amorphous indium gallium zinc oxide with an atomic ratio of In:Ga:Zn = 3:1:1, In atom (bonded to 5 O; 2.65 Å from the defect) at an O vacancy (charge 0; the missing O was bonded to 3 In and 1 Zn; nearest metals In at 2.0 Å, In at 2.1 Å, Zn at 2.5 Å, In at 2.7 Å and Zn at 2.9 Å) | r²SCAN (remark: not checked against measurements; a learned potential made the glass; it may ionize in a larger cell; with the core hole its sign may differ) | initial-state In 1s binding-energy shift (relative to its element's mean in the defect-free film): 0.39 eV | initial-state In 1s binding-energy shift (relative to the same atom without the defect): 0.08 eV
amorphous In-Ga mixed oxide with a molar In-to-Ga ratio of 3:1, In atom (with a share of the trapped electrons; neighbours O at 2.11, 2.15, 2.15 and 2.21 Å; nearest metal In at 2.86 Å; 3.98 Å from the defect) at interstitial H (charge -1; as a hydroxyl; nearest metals In at 2.5 Å, In at 2.6 Å, In at 2.8 Å, In at 3.0 Å and In at 3.3 Å) | r²SCAN (remark: not checked against measurements; a learned potential made the glass; it may ionize in a larger cell; metals trap two of the electrons, and in HSE06 such forms are almost never as stable as charge +1; without the cell's charged background, about 0.2 eV higher per unit of positive charge; with the core hole its sign may differ) | initial-state In 1s binding-energy shift (relative to its element's mean in the defect-free film): 0.28 eV | initial-state In 1s binding-energy shift (relative to the same atom without the defect): 0.20 eV
amorphous In-Ga mixed oxide with a molar In-to-Ga ratio of 1:2, In atom (with a share of the trapped electrons; neighbours O at 2.14, 2.15, 2.18 and 2.32 Å; nearest metal Ga at 2.68 Å; 4.67 Å from the defect) at an O vacancy holding one H (charge -1; as H on metal; the missing O was bonded to 3 Ga; nearest metals Ga at 2.0 Å, Ga at 2.0 Å, Ga at 2.6 Å, In at 3.2 Å and Ga at 3.3 Å) | r²SCAN (remark: not checked against measurements; a learned potential made the glass; metals trap two of the electrons, and in HSE06 such forms are almost never as stable as charge +1; without the cell's charged background, about 0.2 eV higher per unit of positive charge; with the core hole its sign may differ) | initial-state In 1s binding-energy shift (relative to its element's mean in the defect-free film): -0.17 eV | initial-state In 1s binding-energy shift (relative to the same atom without the defect): 0.10 eV
amorphous indium gallium zinc oxide with an atomic ratio of In:Ga:Zn = 10:1:1, In atom (bonded to 6 O; 3.88 Å from the defect) at an O vacancy holding two H (charge +2; as one H on metal and a hydroxyl; the missing O was bonded to 2 Ga and 1 Zn; nearest metals Ga at 1.8 Å, Zn at 1.9 Å, Ga at 2.8 Å, Ga at 3.2 Å and In at 3.5 Å) | r²SCAN (remark: not checked against measurements; a learned potential made the glass; without the cell's charged background, about 0.2 eV higher per unit of positive charge; with the core hole its sign may differ) | initial-state In 1s binding-energy shift (relative to its element's mean in the defect-free film): -0.10 eV | initial-state In 1s binding-energy shift (relative to the same atom without the defect): -0.03 eV
amorphous In-Zn mixed oxide with a molar In-to-Zn ratio of 2:1, In atom (with a share of the trapped electrons; neighbours O at 2.14, 2.21, 2.22 and 2.32 Å; nearest metal In at 2.97 Å; 3.24 Å from the defect) at interstitial H (charge -1; as a hydroxyl; nearest metals Zn at 2.5 Å, Zn at 2.6 Å, In at 2.7 Å, In at 2.8 Å and In at 2.9 Å) | r²SCAN (remark: not checked against measurements; a learned potential made the glass; metals trap two of the electrons, and in HSE06 such forms are almost never as stable as charge +1; includes a lasting rearrangement of the glass; without the cell's charged background, about 0.2 eV higher per unit of positive charge; with the core hole its sign may differ) | initial-state In 1s binding-energy shift (relative to its element's mean in the defect-free film): 0.48 eV | initial-state In 1s binding-energy shift (relative to the same atom without the defect): 0.39 eV
amorphous indium gallium zinc oxide with an atomic ratio of In:Ga:Zn = 2:3:1, In atom (neighbours O at 2.08, 2.08, 2.12, 2.16 and 2.23 Å; nearest metal Ga at 3.08 Å; 2.07 Å from the defect) at an O vacancy (charge +2; the missing O was bonded to 2 In and 1 Ga; nearest metals In at 2.1 Å, In at 2.4 Å, Ga at 2.8 Å, Ga at 3.1 Å and Zn at 3.3 Å) | r²SCAN (remark: not checked against measurements; a learned potential made the glass; includes a lasting rearrangement of the glass; without the cell's charged background, about 0.2 eV higher per unit of positive charge; with the core hole its sign may differ) | initial-state In 1s binding-energy shift (relative to its element's mean in the defect-free film): 0.16 eV | initial-state In 1s binding-energy shift (relative to the same atom without the defect): 0.53 eV
amorphous In-Ga oxide (In:Ga = 2:1), In atom (with a share of the trapped electrons; neighbours O at 2.11, 2.12 and 2.15 Å; nearest metal In at 2.75 Å; 1.8 Å from the defect) at an O vacancy (charge 0; the missing O was bonded to 4 In; nearest metals In at 1.8 Å, In at 2.1 Å, In at 2.3 Å, In at 2.7 Å and Ga at 3.7 Å) | r²SCAN (remark: not checked against measurements; a learned potential made the glass; with the core hole its sign may differ) | initial-state In 1s binding-energy shift (relative to its element's mean in the defect-free film): 0.62 eV | initial-state In 1s binding-energy shift (relative to the same atom without the defect): -0.17 eV
amorphous indium gallium zinc oxide with an atomic ratio of In:Ga:Zn = 3:1:2, In atom (with a share of the trapped electrons; neighbours O at 2.12, 2.23, 2.33, 2.47 and 2.53 Å; nearest metal In at 3.02 Å; 4.18 Å from the defect) at interstitial H (charge -1; as a hydroxyl; nearest metals Zn at 2.4 Å, Zn at 2.5 Å, Ga at 2.9 Å, Ga at 3.2 Å and In at 3.3 Å) | r²SCAN (remark: not checked against measurements; a learned potential made the glass; it may ionize in a larger cell; metals trap two of the electrons, and in HSE06 such forms are almost never as stable as charge +1; includes a lasting rearrangement of the glass; without the cell's charged background, about 0.2 eV higher per unit of positive charge; with the core hole its sign may differ) | initial-state In 1s binding-energy shift (relative to its element's mean in the defect-free film): -0.02 eV | initial-state In 1s binding-energy shift (relative to the same atom without the defect): -0.03 eV